{"formula": "Ge_Si at the B-type CoSi2/Si(111) interface", "case": "1.95×10¹⁴ per cm²", "xc": "HSE06", "remark": "the contact is strongly strained; an idealized interface; the same calculation in r2SCAN failed its lab check", "energy relative to the main interface site (in place of Si, in the interior of Si) [eV]": 0.05, "energy relative to the main interface site (in place of Si, in the third atomic layer of Si) [eV]": 0.05, "energy relative to the main interface site (in place of Si, in the second atomic layer of Si) [eV]": 0.00, "energy relative to the main interface site (in place of Si, in the interior of CoSi2) [eV]": 0.61}